Calculated properties

1. TiTaV2Ge2 (space group P4mm): LDA (remark: doubtful: it includes the strain energy of another functional's geometry) enthalpy of formation -0.5 eV atom⁻¹
2. BaSr2CaIr4 (space group Pm), m/n superlattice, m = 2, n = 2: GGA-PBEsol enthalpy of formation -0.2 eV atom⁻¹
3. RbKNb2O6 (space group Amm2), 1 + 1 superlattice: SevenNet-l3i5 (machine-learned potential) volume per atom 14 Å³ per atom
4. NbSiAs (space group P4/nmm): LDA N(E) within ~0.4 eV of EF 0.242 states/eV per atom